Q: What does optB88-vdW//rev-vdW-DF2 give for dissociation of adsorbed CH<sub>3</sub>NC(CH<sub>2</sub>)NCH<sub>2</sub> into adsorbed CH<sub>3</sub>NC(CH<sub>2</sub>)N and CH<sub>2</sub> on Al/Cu-terminated η2-CuAl(001) (axis setting b < c < a) (remark: not checked against measurements)?
A: The reaction energy relative to isolated adsorbed species, without coadsorbate interactions is -0.88 eV.

Task: estimate the PBEsol on HSE06 geometries result for an O vacancy (charge +2; 6.2 Å into the amorphous SiO2 from the interface; nearest its centre are O at 2.1 Å, O at 2.1 Å and O at 2.2 Å) in a stack of monoclinic HfO<sub>2</sub>(001) film on an amorphous SiO<sub>2</sub> substrate (remark: atoms' shifts narrowly missed their lab check; one small model of the interface; includes a wider rearrangement of the stack; not converged with the cell's size).
Answer: initial-state O 1s BE shift due to the defect for the atom with the lower of 2 distinct values 2.1 Å from its center 0.40 eV, defect-induced initial-state O 1s binding-energy shift for one atom 2.1 Å from the defect center (higher-valued of 2 site types at that distance) 1.35 eV, defect-induced initial-state ΔE<sub>B</sub>(O 1s) for one atom at a distance of 2.2 Å from the defect center 0.53 eV, initial-state Si 2p BE shift due to the defect for the atom with the lower of 2 distinct values 2.3 Å from its center 0.61 eV, defect-induced initial-state Si 2p binding-energy shift for one atom 2.3 Å from the defect center (higher-valued of 2 site types at that distance) 1.78 eV and defect-induced initial-state ΔE<sub>B</sub>(O 1s) for one atom at a distance of 2.4 Å from the defect center 1.26 eV

Task: estimate the r2SCAN meta-GGA result for amorphous La<sub>2</sub>Si<sub>2</sub>O<sub>7</sub> with one added Ir atom (net charge +3, mean of per-cell minimum-energy sites) (remark: this method missed its lab check; a learned potential made the glass).
Answer: nearest-neighbor distance of Ir 1.94 Å

Q: What does r2SCAN with semicore states give for a Ga atom (bonded to 5 O at 1.88 to 2.02 Å) in amorphous In-Ga oxide (In:Ga = 2:1) (defect-free, quenched sample 7) (remark: such values missed their lab check; a learned potential made the glass)?
A: The ⁷¹Ga quadrupole coupling constant (C_Q) is 16.4 MHz.

Task: estimate the r2SCAN meta-GGA result for a Zn atom (bonded to 4 O; 3.76 Å from the defect) at an O vacancy (charge +2; the missing O was bonded to 1 In and 3 Zn; nearest metals Zn at 1.8 Å, In at 2.5 Å, Zn at 2.5 Å, Zn at 2.6 Å and In at 3.3 Å) in amorphous indium-zinc oxide (1:2 In:Zn) (remark: such values missed their lab check; a learned potential made the glass; includes a lasting rearrangement of the glass).
Answer: ⁶⁷Zn quadrupolar coupling constant C_Q 24.6 MHz and electric-field-gradient (EFG) asymmetry η 0.20

Q: What does harmonic transition-state theory on RPBE//rev-vdW-DF2 give for SiH<sub>2</sub>Cl<sub>2</sub>(ads) → SiH<sub>2</sub>Cl(ads) + Cl(ads) on C54 TiSi<sub>2</sub>(111) (Si termination, C<sub>6</sub>H<sub>6</sub> precoverage 1.7 nm⁻²) (surface cell area 1.82 nm²) (remark: it may split as it lands; the saddle has no imaginary mode on a rigid slab; the reactant is unbound in this method, so this means little)?
A: The 200 °C forward rate constant, log10(k/s⁻¹) is 10.2, the 300 °C forward rate constant, log10(k/s⁻¹) is 10.6 and the 400 °C forward rate constant, log10(k/s⁻¹) is 11.0.

Task: estimate the r2SCAN on r2SCAN+rVV10 geometries result for a C atom (bonded to 3 H and B, and to Si of the surface) of intact adsorbed BMe3 on NiSi(010) (clean surface, Pnma indexing, b = shortest axis) (surface coverage 0.89 nm⁻²) (remark: the thin slab distorts; the surface is metastable, as it has a lower form).
Answer: ground-state Bader charge of C -0.90 e, net Bader charge of the core-ionized carbon atom, core-hole charge included -1.45 e and change in adsorbate Bader electron population from the ground state to the core-hole state (overestimates electron transfer) 0.49

Q: What does transition-state theory on rev-vdW-DF2//r2SCAN+rVV10 give for the ligand transfer F* + HCOOH → HCOO* + HF, which hands HCOO to a top Zn atom (originally bonded to 5 F) on (110) surface of ZnF<sub>2</sub> (1.65 nm² surface cell) (remark: r2SCAN+rVV10 missed its lab check on barriers; the products lie above the transition state)?
A: The log10 of the kinetic constant in s⁻¹ for the adsorbed molecule passing over the barrier at 150 °C is 2.5, the log10 of the kinetic constant in s⁻¹ for the adsorbed molecule passing over the barrier at 250 °C is 4.3 and the log10 of the kinetic constant in s⁻¹ for the adsorbed molecule passing over the barrier at 350 °C is 5.5.